HSE06 with r2SCAN's spin-orbit shift run on monolayer PbI2 stacked on monolayer SnS finished: calculated band gap Eg of the bottom layer = 2.13 eV, calculated band gap Eg of the top layer = 2.54 eV
r2SCAN+rVV10 run on TiC (100) with a WSi2 (001) overlayer finished: ideal work of separation = 2.51 J/m2, shortest interfacial contact distance = 1.89 Å, contact potential difference (CPD) = 0.0488 eV
r2SCAN+rVV10 run on I4/mcm Hf2Si(001) on I-42m V3S(100), fit 3 finished: ideal work of separation = 3.82 J/m2, shortest interfacial contact distance = 2.44 Å, contact potential difference (CPD) = 0.767 eV
r2SCAN+rVV10 run on TbN (100) with a SrSiO3 (11-1) overlayer finished: ideal work of separation = 0.674 J/m2, shortest interfacial contact distance = 2.25 Å, interface dipole barrier = 0.0642 eV
r2SCAN+rVV10 run on C2221 Y3TaO7(010) on Cmce Bi2TeO6(010) finished: ideal work of separation = 1.62 J/m2, shortest interfacial contact distance = 2.11 Å, interface dipole barrier = -0.202 eV
HSE06 with spin–orbit coupling run on Ga0.9375Al0.0625As/MgS heterojunction on MgS(110) (remark: this method failed a lab check: barrier for electrons) finished: Ec(second layer) - Ec(first layer) = 0.447 eV
r2SCAN+rVV10 run on ZnIn2Se4 (100) with an Ag2F (10-10) overlayer (remark: this method failed a lab check: work of separation) finished: ideal work of separation = 0.895 J/m2
r2SCAN+rVV10 with HSE06 band edges run on monoclinic BiVO4 (010)/c-BN (100) heterointerface finished: Ev(film) - Ev(substrate) = -1.35 eV, Ec(film) - Ec(substrate) = -4.00 eV
r2SCAN+rVV10 run on AlGaN2 (100) [wurtzite (11-20)] with a Pd5B2 (100) overlayer (remark: this method failed a lab check: work of separation) finished: ideal work of separation = 2.31 J/m2
r2SCAN+rVV10 with HSE06 band edges run on Ag3PS4 (100)/KYS2 (0001) heterointerface finished: Ev(film) - Ev(substrate) = -0.678 eV, Ec(film) - Ec(substrate) = -1.63 eV
r2SCAN+rVV10 with HSE06 band edges run on Pmmn Cu3Ge(100) on R-3c LaAlO3(0001) (remark: this method failed a lab check: a barrier's change between two metals on one substrate) finished: n-type SBH = 1.62 eV, p-type SBH = 3.62 eV
r2SCAN+rVV10 run on PbS (100) with a Sr2TiO4 (001) overlayer finished: ideal work of separation = 0.604 J/m2, shortest interfacial contact distance = 2.25 Å, interface dipole barrier = -1.37 eV
DFT-r2SCAN run on amorphous SiO2/HfO2 stack with an oxide layer whose cations are 75% molybdenum and 25% lutetium (remark: a learned potential made the glass) finished: threshold voltage shift ΔVth = -0.259 V, Δt (thickness added to the stack) = 4.03 Å, ΔE per cation vs. crystalline oxide = -0.140 eV
r2SCAN+rVV10 with HSE06 band edges run on NbGa3 (112)/AlInN2 (010) [wurtzite (10-10)] contact (remark: this method failed a lab check: a barrier's change between two metals on one substrate) finished: n-type SBH = 0.248 eV, p-type SBH = 2.27 eV
r2SCAN+rVV10 run on SrTiO3 (110) with an Y2O3 (110) overlayer finished: ideal work of separation = 1.33 J/m2, shortest interfacial contact distance = 2.17 Å, interface dipole barrier = -0.604 eV
r2SCAN+rVV10 run on monolayer WSe2 on Cu(110) finished: unrelaxed work of adhesion = 0.860 J/m2, interfacial spacing = 2.36 Å, WF of the contact = 4.48 eV, vacuum level shift on adding the 2D layer = -0.337 eV